First-principles data

crystal	case	functional	remark	mean harmonic wavenumber weighted by IR intensity [cm-1]
α-cristobalite SiO$_2$(101) with a single-silanol density of 4.9 nm⁻²	band of the antisymmetric Si-Cl stretch of Cl bonded to Si (2 modes per cell) at the reacting site after the step O-SiMe3* + SiCl4 → O-SiCl3* + SiMe3Cl (earlier: SiMe3(NMe2) binds at O-H and loses NMe2 as HNMe2), 1.6 nm² cell	rev-vdW-DF2	such values missed their lab check in r2SCAN+rVV10; the product may have lower forms	588